Calculated properties

At the GW (G0W0@PBEsol) level, wurtzite MgS in P6$_{3}$mc shows a calculated direct gap E$_{g}$,dir of 5.059 eV. At the r2SCAN level, WMo2VS8 in Pmm2 (-2.25% biaxial strain in the (100) plane) shows a DOS near E$_{F}$ (about ±0.4 eV) of 0.231 states/eV per atom. At the PBEsol level, intermetallic Co$_{3}$Pt$_{2}$Pd in P4/mmm (uniaxially strained by -1.6% along [110]) shows a calculated band gap of 0.00 eV. At the PBE level, LiScCoH5 in P4/nmm (+1.5% biaxial strain in the (001) plane) (remark: doubtful) shows a lowest optical-branch frequency at the BZ center (negative for an imaginary mode) of 107.9 cm^-1.